DFT results

The (100) surface of FrCuO2 [Cmcm] (13.7 Å film) was studied in HSE06, where its IP equals 4.76 eV. A neutral Te vacancy (site 2 of 3) in Sc5SbTe5 [P-1] (33-atom cell, from the pure elements) was studied in LDA (remark: doubtful: it includes the strain energy of another functional's geometry), where its E_form equals 3.93 eV. Within LDA, the (001) surface plane of CoNi2 [Immm] (14.7 Å film) is found to have an electronic DOS in a window of about ±0.2 eV centered on the Fermi energy of 1.111 states/eV per atom, a spin polarization near EF of -68.98 % and a max. atomic spin moment ms of 1.650 μ_B. Within r2SCAN, a (101)-cut slab of LaPdBi2 (about 8 Å thick (on the ordered crystal's own axes), with Sb for the outermost Bi) is found to have a WF of 4.28 eV.